crystal; space group; system; theory; remark; result; experiment
Ag2 Mg1; No. 227; -; EAM (force field); -; volume 19.5 Å³ per atom; -
KAs4O6I; P6/mmm; +1% biaxial strain in the (0001) plane; DFT-PBE; -; "hole mass (harmonic mean over directions) 1.129 m_e; energy relative to the unstrained cell 1.855 meV/atom; mean in-plane stress, positive in tension 1.601 GPa"; -
Mo2Co; Fm-3m; -; DFT (r2SCAN); not the ground state; "density of states within about 0.2 eV of the Fermi level 0.967 states/eV per atom; mean Fermi velocity 4.229 10⁵ m/s; spin polarisation near the Fermi level -13.15 %"; -
hcp Mg; No. 194; -; PBE+D3(BJ); -; "density of states within about 0.2 eV of the Fermi level 0.394 states/eV per atom; mean Fermi velocity 9.557 10⁵ m/s"; -
N6 Ta5 Zr1; No. 12; -; optB88-vdW; -; density of states within about 0.4 eV of the Fermi level 0.402 states/eV per atom; -
Hf1 Ni2 Sb2 Sr1; No. 160; +1% uniaxial strain along [1-100]; SevenNet-0 (machine-learned potential); -; "energy relative to the unstrained cell 0.586 meV/atom; uniaxial stress, positive in tension 0.795 GPa"; -
Cl8 Hf1 Ti1; No. 3; -; SevenNet-l3i5+D3(BJ) (machine-learned potential); -; "shear modulus (Hill average) 7.88 GPa; Young's modulus (Hill average) 19.82 GPa; Poisson's ratio (Hill average) 0.259"; -
Al3 N1 P2; No. 36; -; DFT (LDA); -; electron effective mass 0.35 electron masses; -
HfWTiN3; Imm2; -; DFT (LDA); doubtful: it includes the strain energy of another functional's geometry; formation energy -1.56 eV per atom; -
Pd1 Si1 Ti1; No. 216; -; DFT-PBE; -; "Poisson's ratio (Hill average) 0.338; longitudinal speed of sound in a polycrystal 6.172 km/s; transverse speed of sound in a polycrystal 3.055 km/s; elastic Debye temperature 397.1 K"; -
Ta3VO10; Pm; -; DFT (r2SCAN); -; volume 13.4 Å³ per atom; -
fluorite-type AuIn2; -; -; PET-OMat-S (machine-learned potential); -; "longitudinal speed of sound in a polycrystal 2.875 km/s; transverse speed of sound in a polycrystal 1.545 km/s; elastic Debye temperature 176.9 K"; Debye temperature = 187 K (CaF2 type, calorimetric, extrapolated to 0 K)
C7 Hf1 Ti6; No. 166; -1.5% biaxial strain in the (0001) plane; GFN1-xTB (tight binding); -; "energy relative to the unstrained cell 6.943 meV/atom; mean in-plane stress, positive in tension -7.731 GPa"; -
Ba1 C2; No. 166; -; WC; -; energy relative to the I4/mmm structure 20.94 meV/atom; -
Cl6 Cs1 Ge2 K1; No. 123; -; MACE-MPA-0 (machine-learned potential); -; formation energy -1.41 eV per atom; -
Ge2 S3 Sn1; No. 164; -; DFT-PBEsol; -; volume 20.5 Å³ per atom; -